Calculated properties

r2SCAN+rVV10 run on amorphous Si28B6P4O75 (BPSG, 3 B : 2 P : 14 Si), one Ar atom, saddle point at one cell's bottleneck, ring of 7 Si + 1 B + 3 P + 11 O, center 2.36 Å from the closest atom of the pristine glass, closest contact d(Ar–O) = 2.69 Å (remark: the glass is a bond-switching model) finished: Ar Bader charge = 0.00 e, max. glass-atom displacement = 0.54 Å, glass deformation energy E_def = 0.40 eV